Calculated properties

| Formula | Symmetry | Case | Functional | Interatomic distance r between Li and its 4th–6th closest N atoms [Å] | k$_{stretch}$(Li–N) for the 4th–6th nearest N [eV/Å²] |
|---|---|---|---|---|---|
| wurtzite GaN | P63mc | interstitial Li, charge +1 | r²SCAN | 2.58 | -0.9 |
| wurtzite AlN | P63mc | interstitial Li, charge +1 | GGA-PBEsol | 2.43 | -1.2 |